Simulation summary

Crystal  Space group  System  Functional  Remark  E<sub>vac</sub> − E<sub>CBM</sub> [eV]  expt.
ordered Mg<sub>0.25</sub>Zn<sub>0.75</sub>S  #31  (100) surface, d<sub>slab</sub> = 3.8 Å  PBE+D3(BJ)  -  2.51  -
Mg2Zn3S3Se2  R3m  (11-20) surface, 5.9 Å film  DFT (PBEsol)  -  3.42  -
ordered Cd<sub>0.5</sub>Hg<sub>0.5</sub>S  #31  (110) surface, d<sub>slab</sub> = 14.6 Å  HSE06@PBE  -  4.65  -
ilmenite-type NbLiO<sub>3</sub>  #148  (0001) surface, d<sub>slab</sub> = 9.5 Å  PBE+D2  -  2.66  NbLiO3 (R3c): electron affinity = 1.5 eV
BiSbSe2Te  R3m  sheet, 3 layers  DFT (PBE)  -  4.74  -
ordered InTe<sub>0.5</sub>Se<sub>0.25</sub>S<sub>0.25</sub>  #8  2D sheet, thickness of 2 layers  DFT (LDA)  doubtful  4.64  -
wurtzite-derived ZnSiN<sub>2</sub>  -  (010) surface, d<sub>slab</sub> = 12.6 Å  HSE06@PBE  -  3.21  -
AlBN<sub>2</sub>  -  slab cut parallel to the (010) plane, ~10 Å thick, indexed on the ordered crystal's axes, outermost Al replaced by Ga  DFT (PBE)  -  3.57  -